Calculated properties

## IGZO (InGaZnO4) (P2/m), Al–vacancy defect pair (Al_Ga–V_In), Ga/Zn row ordering, q = -3, In site with 6 In–O bonds of 2.15–2.21 Å
r2SCAN meta-GGA results
remark: such values missed their lab check, which had only other elements
initial-state chemical shift of the zinc 2p binding energy for one atom 4.8 Å from the centre of the defect, referenced to the perfect lattice: -0.67 eV